{"compound": "Cs6TlPb5Br18(11-1) surface", "space_group": "P-1", "method": "r2SCAN+rVV10", "surface energy per unit area [J/m^2]": 0.2}
{"compound": "Sc2Zr5O13", "space_group": "R3", "method": "DD-r2SCANH with spin-orbit coupling", "DD-r²SCANH Eg(min. direct) − Eg(fundamental) [eV]": 0.11}
{"compound": "LiBiTeO6", "space_group": "P42nm", "method": "hybrid DFT (HSE06)", "calculated bandgap energy [eV]": 1.7}
{"compound": "Ta2NbW5Os", "space_group": "C2/m", "system": "neutral Nb vacancy, Nb-rich", "method": "DFT (r2SCAN)", "energy of formation [eV]": 4.1}
{"compound": "Mg2Ti3Pd17Au6", "space_group": "P-1", "method": "DFT (r2SCAN)", "bulk modulus [GPa]": 168}
{"compound": "ZrWSi(001) surface", "space_group": "P4/nmm", "method": "DFT (r2SCAN)", "electron work function [eV]": 3.0}
{"compound": "Nb5IrB4", "space_group": "Pmmn", "method": "DFT (r2SCAN)", "calculated bandgap energy [eV]": 0.0}
{"compound": "Dy3YN4", "space_group": "P63/mmc", "method": "DFT (r2SCAN)", "modulus of rigidity [GPa]": 55, "Young's modulus [GPa]": 147}
{"compound": "Sm12ScPd11AgSn11", "space_group": "Amm2", "method": "DFT (r2SCAN)", "ρ_calc [g/cm³]": 9.01, "energy relative to competing phases [meV per atom]": 26, "electronic DOS g(EF) [per eV per atom]": 0.39}
{"compound": "CsK2", "space_group": "Fd-3m", "method": "DFT (PBEsol)", "bulk modulus [GPa]": 3}
{"compound": "Y7Ni8TiOF39", "space_group": "P2", "method": "r2SCAN+U", "bulk modulus [GPa]": 99}
{"compound": "GaSnO2", "space_group": "R-3m", "method": "DFT (r2SCAN)", "E_f [eV/atom]": -1.5}
{"compound": "ZrNi4Zn(100) surface", "space_group": "F-43m", "system": "NM calculation", "method": "DFT (r2SCAN)", "electron work function [eV]": 4.7}
{"compound": "Ca2BiVO6", "space_group": "Cmc21", "system": "ion: O, by: vacancy, directions: 1", "method": "HSE06 (on a learned potential's structures, which DFT didn't relax again where its forces were small, with any size correction from that potential's own relaxations, and in HSE06's lattice)", "remark": "here with no correction for the supercell's size", "activation energy for oxygen migration by the vacancy mechanism along the most favourable path, calculated with HSE06 [eV]": 0.49}
{"compound": "SrNb2O4", "space_group": "Pbcm", "method": "hybrid DFT (HSE06)", "net magnetic moment μ [μB/atom]": 0.0}
{"compound": "LiGa2AsS2", "space_group": "I-4m2", "method": "r2SCAN+rVV10", "hydrogenic donor ionization energy ED [meV]": 35.6, "donor Bohr radius [angstrom]": 22.2, "ε_static (point-charge screening)": 9.1}
{"compound": "Tl2Ti4O9", "space_group": "P-1", "method": "hybrid DFT (HSE06)", "calculated minimum direct band gap [eV]": 3.93}
{"compound": "Li2Ta5Os3Ir3Al2Sn3", "space_group": "C2", "method": "DFT (r2SCAN)", "mean atomic volume [Å³ per atom]": 17}
{"compound": "ScMgTi2Al3", "space_group": "P-6m2", "method": "DFT (r2SCAN)", "largest site-resolved magnetic moment [Bohr magnetons]": 0.62, "μ_0M_s [T]": 0.00, "absolute DOS spin polarization at EF [%]": 0.00, "energy by which FM order is favored over the best competing order [meV per magnetic atom]": -16.4}
{"compound": "Cs6Cu3MnTa2Se4S8", "space_group": "Fddd", "method": "hybrid DFT (HSE06)", "calculated bandgap energy [eV]": 1.2}
{"compound": "NaBiSn3(PO4)6", "space_group": "R3", "method": "r2SCAN+rVV10", "net magnetic moment μ [μB/atom]": 0.0}
{"compound": "ScHf6TaGe16", "space_group": "C2", "method": "DFT (r2SCAN)", "bulk modulus [GPa]": 120}
{"compound": "red lead (Pb3O4)", "space_group": "P42/mbc", "method": "DFT (r2SCAN)", "ρ_calc [g/cm³]": 8.67, "energy relative to competing phases [meV per atom]": -26, "atomization energy per atom [eV/atom]": 4.00, "observed": "density = 8.926 g/cm³ (minium, X-ray density), cohesive energy = 3.3927 eV per atom (tetragonal, 0 K)"}
{"compound": "CuTcO4", "space_group": "P-43m", "method": "r2SCAN+U+rVV10", "E_f [eV/atom]": -1.3}
{"compound": "alpha-Al4SiC4", "method": "DFT (r2SCAN)", "atomization energy per atom [eV/atom]": 5.69}
{"compound": "Cs2Ba3W3Re2O20", "space_group": "I41/a", "method": "hybrid DFT (HSE06)", "calculated minimum direct band gap [eV]": 4.80}
{"compound": "Ba4Sb2Te", "space_group": "Cc", "method": "r2SCAN+rVV10", "bulk modulus [GPa]": 31}
{"compound": "V13S16", "space_group": "P-1", "method": "DFT (r2SCAN)", "largest site-resolved magnetic moment [Bohr magnetons]": 2.16, "μ_0M_s [T]": 0.00}
{"compound": "Ti3Pt2C2", "space_group": "R-3m", "method": "DFT (r2SCAN)", "mean atomic volume [Å³ per atom]": 13}
{"compound": "KHf2Zr2N5", "space_group": "R-3m", "method": "DFT (PBEsol)", "ρ_calc [g/cm³]": 8.36, "energy relative to competing phases [meV per atom]": 11, "electronic DOS g(EF) [per eV per atom]": 0.15}
{"compound": "La3NTe3", "space_group": "Pnma", "method": "r2SCAN+rVV10", "calculated bandgap energy [eV]": 0.8}
{"compound": "WSiO5", "space_group": "P4/n", "method": "r2SCAN+U+rVV10", "calculated minimum direct band gap [eV]": 4.03, "calculated E_gap with SO coupling [eV]": 3.78}